formula & space group & case & method & result \\
\hline
zinc blende ZnS & - & point defect $\mathrm{Be_{Zn}}$, 1 in 16 & PET-OMat-S (machine-learned potential) & substitutional energy -0.3 eV \\
Pt$_2$PdB (platinum palladium boride) & Cmcm & (100) surface, 6.7 Å film & DFT (r2SCAN) & E$_{vac}$ − E$_F$ 5.2 eV \\